Computed values

the reaction cyclo[C(C(CH)(CH3))CHCHC(CH3)CHCH]* → cyclo[C(C(C)(CH3))CHCHC(CH3)CHCH]* + H* on Ru(0001) by rev-vdW-DF2 (remark: not checked against measurements) -> ΔE_rxn (species adsorbed separately) -0.23 eV